Relaxed structures from a DFT study of the aqueous equilibrium [Au(C2H4NO2)(H2O)] ⇌ [Au(C2H4NO2)(OH)]⁻ + H⁺; ligand, in any protonation state: glycinate

They can include metastable forms and fragments. Learned potentials proposed many of the starting structures.

A dissolved species (1 Au, 2 C, 5 H, 1 N and 3 O atoms, charge -1, singlet), relaxed in B3LYP-D4 in a continuum of water:
12
pbc="F F F"
Au -1.645 0.773 0.104
N -0.297 -0.57 -0.72
C 0.896 -0.915 0.088
C 1.918 0.228 0.158
O 1.848 1.133 -0.714
O 2.783 0.142 1.07
H -0.805 -1.431 -0.947
H 0.023 -0.189 -1.617
H 0.583 -1.206 1.099
H 1.409 -1.779 -0.369
O -2.92 2.117 0.902
H -3.793 1.697 0.946

A dissolved species (1 Au, 2 C, 5 H, 1 N and 3 O atoms, charge -1, singlet), relaxed in B3LYP-D4 in a continuum of water:
12
pbc="F F F"
Au 0.798 1.111 -1.238
N 0.654 -0.727 -0.29
C -0.666 -1.095 0.275
C -1.024 -0.287 1.53
O -0.089 0.283 2.151
O -2.239 -0.297 1.865
H 0.946 -1.454 -0.951
H 1.343 -0.746 0.469
H -0.654 -2.159 0.568
H -1.441 -0.967 -0.492
O 0.913 2.874 -2.214
H 1.458 3.464 -1.673

A dissolved species with 12 outer waters (1 Au, 2 C, 29 H, 1 N and 15 O atoms, charge -1, singlet), relaxed in B3LYP-D4 in a continuum of water:
48
pbc="F F F"
Au 1.991 0.143 -1.329
N 2.175 -1.575 -0.204
C 0.902 -2.143 0.287
C 0.097 -1.183 1.156
O 0.716 -0.352 1.88
O -1.16 -1.295 1.122
H 2.622 -2.277 -0.819
H 2.814 -1.406 0.581
H 1.103 -3.04 0.9
H 0.296 -2.453 -0.573
O 1.707 1.778 -2.506
H 2.463 2.376 -2.407
O 1.376 -2.102 -4.156
H 1.25 -2.589 -4.984
H 1.492 -1.156 -4.427
O -0.114 0.269 4.458
H 0.06 1.215 4.577
H 0.209 0.07 3.548
O -2.6 -0.225 3.212
H -1.866 0.003 3.823
H -2.122 -0.646 2.456
O -2.372 0.7 -0.689
H -1.669 1.34 -0.959
H -1.907 0.006 -0.184
O -0.1 2.37 1.587
H -1.073 2.331 1.724
H 0.191 1.439 1.688
O -0.502 2.678 -1.179
H -0.242 2.638 -0.231
H 0.307 2.401 -1.681
O 3.032 -3.367 -2.357
H 2.498 -2.894 -3.04
H 3.953 -3.256 -2.638
O -5.283 3.427 1.983
H -4.426 2.945 1.88
H -5.033 4.358 2.07
O 1.607 0.543 -4.881
H 1.68 1.059 -4.027
H 2.432 0.723 -5.356
O 3.391 -0.337 2.444
H 2.421 -0.293 2.268
H 3.747 0.474 2.051
O -2.922 2.046 1.703
H -2.893 1.274 2.324
H -2.861 1.625 0.813
O -2.559 -2.934 -0.593
H -2.023 -2.363 0.008
H -2.805 -2.348 -1.323
